compound; case; theory; remark; log10 of the rate constant of crossing the barrier in s⁻¹ (from the adsorbed state, 300 °C); log10 of the rate constant of crossing the barrier in s⁻¹ (from the adsorbed state, 400 °C)
silanol-terminated SiO₂(101) in the α-cristobalite structure, αOH = 4.9 OH/nm² (single silanols only); "reaction O-WCl4* + SiH4 → O-WHCl3* + SiH3Cl (ligand swap with a co-reactant; following O-H* + WCl5 → O-WCl4* + HCl; the grafted W is bonded to one O and one OH of the surface), 1.63 nm² surface cell"; transition-state theory on HSE06-D3(BJ)//r2SCAN+rVV10 with a ωB97M-V cluster correction; not checked against measurements; 4.6; 5.7